First-principles data

* Ni3AgCu2Al2 (Pmmm, #47): DFT (LDA) density of states within about 0.2 eV of the Fermi level 0.348 states/eV per atom
* SrPd2GeP (I4mm, #107): SevenNet-l3i5 (machine-learned potential) lowest optical phonon at the zone centre (negative if imaginary) 66.76 cm⁻¹
* SrCaPb (Pnma, #62), +3.6% [010]/[001] shear strain: DFT-PBEsol (remark: doubtful: the gap is so narrow that the bands may be inverted) hole mass (harmonic mean over directions) 0.204 m_e
* LaCoGe6 (P4/mmm, #123): PET-OMat-S (machine-learned potential) (remark: doubtful: the cell is unstable against strain in DFT) bulk modulus 76 GPa